the gas-phase silylation TaH3Cp2 + Si2H6 → TaH2(SiH3)Cp2 + SiH4 was studied in ωB97X-D3(BJ), where its Ta–H bond distance (reacting bond, first reactant) equals 1.77 Å, its first-reactant Mayer bond order for the Ta–H bond that undergoes reaction equals 0.92, its Hirshfeld charge of Ta in the first reactant equals 0.25 e, its d(Si–Si) of the reacting bond in the second reactant equals 2.33 Å, its Mayer bond index of the reacting Si–Si bond of the second reactant equals 0.95 and its Hirshfeld partial charge on Si at the reaction site of the second reactant equals 0.2 e.
Within ωB97X-D3(BJ), the transition state of the gas-phase abstraction TaH3Cp2 + NH2 → TaH2Cp2 + NH3 (S = 1/2 pathway) is found to have a distance between the Ta and H atoms of the bond being broken of 1.77 Å, a Mayer bond order (MBO) of the Ta–H bond being broken of 0.80, a r(N–H) for the bond being formed of 1.91 Å and a Mayer bond order of the forming N-H bond of 0.11.
Within ωB97X-D3(BJ), the gas-phase protolysis TaH2Cp2Cl + HCl → TaHCp2Cl2 + H2 is found to have a Ta–H bond distance (reacting bond, first reactant) of 1.75 Å, a first-reactant Mayer bond order for the Ta–H bond that undergoes reaction of 0.92, a Hirshfeld charge of Ta in the first reactant of 0.35 e, an internuclear distance of the reacting H–Cl bond in the second reactant of 1.28 Å and a Mayer bond order of the second reactant's reacting hydrogen–chlorine bond of 0.99.